DFT results

zinc-blende SiGe [#216], complex of an antimony atom occupying a silicon lattice site and a silicon vacancy, an ordered alloy, net spin 0 μB at charge +1 and 1 μB at charge 0 by r2SCAN (remark: the same atoms are lower as another defect; the spin is unsure; such values missed their lab check) → emission bandwidth at 0 K for electron capture by a center of charge +1 0.03 eV
wet-etch reaction in which liquid water breaks the Si-Si bond of silicon modeled as a SiH2(SiH3)-SiH3 cluster, no further explicit waters, etchant at 1 mol/L, direct path with no adduct by ωB97M-V/C-PCM//B3LYP-D4 (remark: this method missed its lab check; the change with temperature is unreliable) → log10 of the Eyring rate constant per bond (s⁻¹) in pure water at 80 °C -14.4, log10 of the Eyring rate constant per bond (s⁻¹) in pure water at 160 °C -10.1
amorphous multicomponent oxide with In, Ga and Zn cations in a mole ratio of 5:1:3, In atom (bonded to 6 O; 3.30 Å from the defect) at an O vacancy with one H 3.7 Å away (charge +1; as H on metal; the missing O was bonded to 3 In and 1 Zn; the metals nearest to the vacant site are Zn at 1.6 Å, In at 2.1 Å, In at 2.6 Å, Zn at 3.0 Å and In at 3.0 Å) by LAK on r²SCAN geometries (remark: such values missed their lab check, which had only other elements; a learned potential made the glass) → C_Q (e²qQ/h) of ¹¹⁵In -99 MHz
a bilayer of GaSe-type Ga2SSe (Se-Ga-Ga-S from the bottom) on HfS2 midway between AbC AccA and AbC BaaB stacking, sites lettered from the bottom, anions in capitals, strained to a common lattice by rev-vdW-DF2 (remark: not checked against measurements) → dipole potential step (upper vacuum relative to lower vacuum) -208.6 mV
antiparallel bilayer of Bi2SeTe2 sliding from AbCaB CbAcB to AbCaB AcBaC stacking, sites lettered from the bottom, anions in capitals by r²SCAN+rVV10 → fixed lattice constant (a = a_monolayer) 4.285 angstrom
gas-phase formation of NbH4F and SiH3F from NbH3F2 and SiH4 via ligand exchange by ωB97M-V//ωB97X-D3(BJ) (remark: not checked against measurements; the saddle lies below the separated products) → activation enthalpy at 298 K relative to the separated reactants on the singlet surface 86.7 kJ mol⁻¹
Ir(111) clean surface, reaction Et* → CH2=CH2* + H* (ligand's decomposition on a metal; following C2H6 → Et* + H), 1.02 nm² cell by RPBE//r²SCAN+rVV10 → activation energy Ea 0.65 eV, activation energy of the reverse reaction starting from an intermediate 0.53 eV
OH-terminated α-cristobalite SiO2(101) with 4.9 single Si-OH groups per nm², band of the Si-O stretch of OH bonded to Si (the lower in wavenumber of 2 such; one mode per cell) at the reacting site after the step Mg-O-H* + Hf(NMe2)4 → Mg-O-Hf(NMe2)3* + HNMe2 (earlier: MgCp2 binds at O-H and loses Cp as CpH, then H2O replaces the grafted group's Cp with OH, releasing CpH), 1.6 nm² cell by PBEsol (remark: such values missed their lab check in r2SCAN+rVV10; the product may have lower forms) → ω_harm 898 cm^-1
elementary step PtF3* + * → PtF2* + F* on Pt(111) by optB88-vdW//rev-vdW-DF2 (remark: the same calculation in rev-vdW-DF2 missed its lab check) → reaction barrier measured from the adsorbed reactant 0.91 eV
zero-bias junction of FE Hf0.5Zr0.5O2(001) (Pca2_1) with Ta-terminated TaN(111) on both sides, 8 cation planes thick, ordered alloy, rock-salt TaN strained to fit the film, abrupt single-domain model, polarization counted from cubic fluorite, with 1/2 H added for each outermost cation at its top interface, polarized toward the top interface by r²SCAN+rVV10 (remark: not checked against measurements; an electrode reconstructed) → electric field across the film thickness (negative when opposing the polarisation) -0.5 MV/cm
Ag_4/β-Si3N4(10-10) with surface NH2 and NH densities of 4.5 and 4.5 nm⁻², respectively, lowest form found, unreacted with the surface by PBEsol (remark: the same calculation in r2SCAN+rVV10 missed its lab check; may include a change of the surface itself) → reaction energy for cluster(N) → cluster(N−1) + isolated adatom, all adsorbed 1.95 eV
reaction of WCl5 with CH3CH2OH to form W(CH3CH2O)Cl4 and HCl in the gas phase by PW6B95-D3(BJ)//ωB97X-D3(BJ) (remark: the same calculation in ωB97M-V missed its lab check on transition metals' reaction enthalpies; strong spin-orbit coupling is left out) → ΔrH(298 K) -46.7 kJ mol⁻¹
metal–ferroelectric–metal stack (P4mm PbTiO3 (001) film, IrO2 (110) electrodes with O termination, short-circuited), 11 cation planes thick, ending in PbO, rutile IrO2 strained to fit the film, single domain by PBEsol with a finer k-mesh on r²SCAN+rVV10 geometries (remark: the same calculation in r2SCAN+rVV10 missed its lab check; an electrode reconstructed; an interface reacted; includes any change in the interface's bonding) → Φn(P away from electrode) − Φn(P toward electrode) 0.34 eV
layered hexagonal (held flat) GaN with Cr on 25% of the cation sites, stress-free, one quasi-random Ga36Cr12N48 cell by PBEsol (remark: not checked against measurements; a structure has almost no gap, so the k-mesh may be too coarse; an electronic state is unsure) → relative energy with respect to the wurtzite phase 286.4 meV per formula unit
Ta [#229], 1/2⟨111⟩ edge dislocation with an H interstitial, Burgers vector 1/2⟨111⟩, line along ⟨112⟩, glide plane (110), one defect per 8.0 Å of line by PBEsol (remark: the same calculation in r2SCAN missed its lab check) → binding energy to the dislocation (positive = attractive) 0.20 eV
reaction Ti(N(CH3)2)Cp(NH)* + H* → TiCp(NH)* + HN(CH3)2* on N/Ti-terminated TiN(100) by RPBE//rev-vdW-DF2 (remark: the saddle is only one stage's, and another may be higher; DFT didn't follow the whole path) → activation barrier from reactants adsorbed at infinite separation 1.46 eV
CHC adsorbed on the Al/Ir-terminated (110) surface of IrAl precovered with Al at 15.6 nm⁻², 1.02 nm² cell by optB88-vdW//rev-vdW-DF2 (remark: the same calculation in rev-vdW-DF2 missed its lab check on clean surfaces) → formation energy (reference species: CH4(g), H2(g)) 3.34 eV, adsorption energy relative to that on the clean surface (positive = destabilized) 0.39 eV
gas-phase reaction of WOCl4 with CH3CH(CH3)OH giving WO(CH3CH(CH3)O)Cl3 and HCl by transition-state theory with Eckart tunneling on PW6B95-D3(BJ)//ωB97X-D3(BJ) (remark: the same calculation in ωB97M-V missed its lab check on rates; overstated, as the saddle lies below the reactants) → decadic logarithm of the reaction rate constant in cm³ per molecule per second at 100 °C in the high-pressure limit -14.5, decadic logarithm of the reaction rate constant in cm³ per molecule per second at 200 °C in the high-pressure limit -14.7, decadic logarithm of the reaction rate constant in cm³ per molecule per second at 300 °C in the high-pressure limit -14.7, decadic logarithm of the reaction rate constant in cm³ per molecule per second at 400 °C in the high-pressure limit -14.8
amorphous ternary oxide containing gallium and zinc in a mole ratio of 1 to 5, O atom (bonded to 1 Ga and 3 Zn at 1.87 to 2.06 Å), defect-free, quenched sample 5 by r2SCAN (remark: such values missed their lab check; a learned potential made the glass) → nuclear quadrupole coupling constant C_Q of ¹⁷O 3.41 MHz, asymmetry parameter of the nuclear quadrupole interaction 0.65
reaction of [Ge(OH)5]⁻ with C2H5NO2 in water to give [Ge(C2H3NO2)(OH)3]⁻ and 2 H2O, ligand, in any protonation state: acetohydroxamate by r²SCAN-D4/SMD//B3LYP-D4 with no outer waters (remark: not checked against measurements, and ωB97M-V/SMD's mean absolute error on binding constants is 9.3 log units) → log K at 25 °C 5.8
otherwise clean AlSb(110), reaction C2H5* → C2H5(g) (desorption of a radical) at a surface Al atom, a neighbouring Sb bears nothing, 1.61 nm² cell by rev-vdW-DF2//r²SCAN+rVV10 (remark: not checked against measurements) → calculated desorption energy 1.61 eV
a single In adatom on Si(100)-(2×1), with one OH and one H on each dimer, and every OH on the same side of the row by r²SCAN+rVV10 (remark: this method missed its lab check on metal adatoms) → adsorption energy from the free atom, in one structure with a surface group's bond to H opened -1.095 eV
Al(CH3)F(a) → Al(CH3)(a) + F(a) on RuAl(110)-Al/Ru by rev-vdW-DF2 (remark: this method missed its lab check; the top lies below the separated reactants or products) → reaction barrier measured from the adsorbed reactant 0.46 eV
germanium dangling bond back-bonded to three oxygen atoms near the interface of GeO2 with Ge(001), 3.7 Å into the amorphous GeO2 from interface 2, total charge 0, reaction: Ge• + H2O → Ge-OH + H by LC-ωPBE (remark: one path at one site in one model; the released atom ends up bonded, not free; not checked against measurements) → ΔETS vs. DB⁰ + H2O(g) 1.58 eV, relative energy of the final state (zero: separated neutral dangling bond and H2O gas molecule) -0.04 eV
2H-WSe2 [#194], tungsten vacancy, net spin 2 μB at charge -2 and 1 μB at charge -3 by DD-r²SCAN (remark: the spin is unsure; an unsure charge correction) → ΔQ in the one-dimensional configuration coordinate diagram (-2/-3) 2.02 amu^½ Å, max. atomic displacement, -2/-3 0.07 angstrom
GaN [P63mc], Be on Ga's site at the threading edge (a-type) dislocation, Burgers vector 1/3⟨11-20⟩, line along [0001], glide plane (1-100), core structure: 5/7 ring, one defect per 10.4 Å of line by r2SCAN (remark: not checked against measurements) → charge transition level ε(+1/-1) at the dislocation core, relative to the bulk VBM 1.52 eV
vacancy-compensated In-doped zinc-blende ZnO (In on 8.33% and vacancies on 4.17% of cation sites), stress-free, one quasi-random Zn42In4O48 cell by HSE06 on r²SCAN+rVV10 geometries (remark: this method missed its lab check) → calculated bandgap (counting any defect levels) 2.20 eV
bare Cu(100), ordered monolayer of the thiol C6H5F9S (R-SH → RS* + ½ H2, R = 1H,1H,2H,2H-perfluorohexyl), 3.16 molecules per nm², 1 per cell by rev-vdW-DF2 (remark: not checked against measurements; without the metal adatoms that real thiolates bind) → SAM formation energy per molecule vs the unfunctionalized surface and gas-phase precursor (negative if exothermic) -1.84 eV, energy change per unit area on reaction of the gas with the uncoated surface (negative if energy is released) -5.8 eV/nm²
amorphous multicomponent oxide with In, Ga and Zn cations in a mole ratio of 2:1:3, H atom (neighbours In at 1.97 Å (which has 5 O), In at 2.04 Å (5 O); nearest O at 2.52 and 2.69 Å) at an O vacancy holding one H (charge +1; as H on metal; the missing O was bonded to 4 In; nearest metals In at 2.1 Å, In at 2.2 Å, In at 2.4 Å, In at 2.7 Å and Zn at 3.0 Å) by LAK on r²SCAN geometries (remark: such values missed their lab check, which had only other elements; a learned potential made the glass) → ²H quadrupole coupling constant C_Q 0.039 MHz, asymmetry parameter of the nuclear quadrupole interaction 0.34
amorphous multicomponent oxide with In, Ga and Zn cations in a mole ratio of 1:4:1, In atom (bonded to 5 O; 2.68 Å from the defect) at interstitial H (charge +1; as a hydroxyl; nearest metals Zn at 2.4 Å, In at 2.7 Å, In at 2.8 Å, Zn at 2.9 Å and Ga at 3.2 Å) by r2SCAN (remark: not checked against measurements; a learned potential made the glass; without the cell's charged background, about 0.2 eV higher per unit of positive charge; with the core hole its sign may differ) → initial-state indium 1s core-electron binding energy minus its mean value in the film without defects 0.03 eV, In 1s BE shift (initial state only, same atom, defective minus pristine) 0.35 eV
α-Al2O3, complex of a calcium atom occupying an aluminum lattice site and a fluorine atom occupying an oxygen lattice site, charge +1, spin 1/2, about C1 symmetry, nucleus: O with 3 Al at 1.86 to 1.95 Å, 1 O at 2.12 Å and 1 Ca at 2.13 Å, 2.12 Å from the atom with the most spin by HSE06 → local p-channel spin population (PAW-sphere projection) 0.369 electrons
adsorbate-free monoclinic HfO2(-111), band of the umbrella of CH3 bonded to Si (2 modes per cell) at the reacting site after the step SiMe2(NMe2)2 → SiMe2(NMe2)* + NMe2*, 1.3 nm² cell by PBEsol (remark: not checked against measurements; the product may have lower forms) → IIR per cell (E ⊥ surface) 3.0 km/mol